Calculated properties

crystal	case	functional	shortest nonbonded distance from adsorbate C to surface In [Å]	largest change in C-H bond length on adsorption [Å]
CH4 adsorbed at the bare (110) facet of InAs	molecular adsorbate, areal density 0.64 nm⁻²	r2SCAN+rVV10	3.19	0.004